Calculated properties

CsPbInCl6 (space group P312, #149), (0001)-plane biaxial strain: +1.5%, cell clamped out of plane / r2SCAN meta-GGA / strain-induced change in total energy 1.573 meV per atom / mean in-plane stress σ∥ (positive = tensile) 0.602 GPa
Sr4Li3AgTe4F4 (space group I-42m, #121), under uniaxial strain of -1% in the [110] direction / GGA-PBEsol / strain-induced change in total energy 0.484 meV per atom / uniaxial stress (tension positive) -0.716 GPa